Computed values

rutile titanium dioxide in P42/mnm, Cu at the Ti position, charge -1, spin 1, about D2h symmetry, nucleus: Cu with 6 O at 1.99 Å, part of the defect and with the most spin / PBEsol on HSE06 geometries (remark: not checked against measurements) / ⁶³Cu quadrupole coupling constant CQ: -13.1 MHz
amorphous HfO2 with a surface OH density of 6.7 nm⁻², N atom (bonded to 3 C, and to Hf of the surface) of intact adsorbed NEt3, surface concentration Γ = 0.84 nm⁻² / r²SCAN ΔSCF on r²SCAN+rVV10 geometries (remark: not checked against measurements; one small patch, and a learned potential made the glass) / core-level N 1s binding-energy shift (relative to N bonded to 3 C in gaseous NEt3): -0.27 eV / initial-state part of the N 1s shift (relative to N bonded to 3 C in gaseous NEt3): 1.07 eV / final-state (screening) part of the N 1s shift (relative to N bonded to 3 C in gaseous NEt3): -1.34 eV
the gas-phase dissociative ionization e⁻ + GeH2(C2H4) → GeH(C2H4) + H⁺ + 2 e⁻ / B2GP-PLYP-D3(BJ)//ωB97X-D3(BJ) (remark: not checked against measurements) / minimum energy thermochemically required for the reaction at 0 K: 16.40 eV
gaseous LiBr, name: lithium bromide / ωB97M-V without VV10//ωB97X-D3(BJ) / dipole moment μ: 7.16 D